Cu2Ga2S3Te in C2, Zn substituting for Ga, 1 in 8 by HSE06 => calculated widest gap near the Fermi level 1.733 eV, calculated gap between filled and empty levels 0.000 eV
Hf3Fe2In3 in P31m by r2SCAN => lattice constant a 7.252 Å, lattice constant c 3.232 Å
Mg2NiO4 in Imma, Cu_Ni defect, on 1 of 4 sublattice sites by r2SCAN-L => net spin moment of the cell 1.038 μB, largest spin moment on one atom 0.403 μB
Pt5Ni3Si8 in Pm, neutral V_Si defect (site 7 of 8), simulation box of 32 atoms by optB88-vdW => density of states within about 0.4 eV of the Fermi level 0.274 states/eV per atom
LiCl in P6_3/mmc, neutral H_i defect, simulation box of 48 atoms by PBEsol => net spin moment of the cell 1 μB
IrRhNi2 in I-4m2, Pt_Ir defect, on 1 of 9 sublattice sites by HSE06 => density of states within about 0.4 eV of the Fermi level 0.777 states/eV per atom
Ni7PtCu in Fmm2 by PBEsol => net moment 0.51 μB/atom
ordered In0.5Al0.5P in I-42d, (110) face, 4.0 Å thick by WC => electron affinity 3.60 eV
Nb3Ru in Cmcm by PBEsol => density of states within about 0.2 eV of the Fermi level 0.608 states/eV per atom
SrMg3La2 in P4/mmm, (101) face, 15.1 Å thick by MS1 => work function 2.82 eV
KCN5O2 in Cc by HSE06 => calculated band gap 4.33 eV
NiCu2Sn4 in C2/m, (001) face, 10.3 Å thick by HSE12 (remark: doubtful) => work function 4.37 eV
YMoN3 in C2/c, (001) face, 8.6 Å thick by PET-OMAD-S (machine-learned potential) => surface energy 1.50 J/m2
TiNiP in Pnma, (001) face, 3.4 Å thick by r2SCAN => work function 3.53 eV
ordered GaP0.6As0.4 in Imm2, (100) face, 3.9 Å thick by HISS => ionization energy 6.19 eV
NiAs-type TiSe in P6_3/mmc, (11-20) face, 8.4 Å thick by HSE06 => work function 3.68 eV